Q: What does revTPSS give for TaNbN2 (Pm)?
A: The electronic density of states near the Fermi level (within about 0.4 eV) is 0.128 states/eV per atom.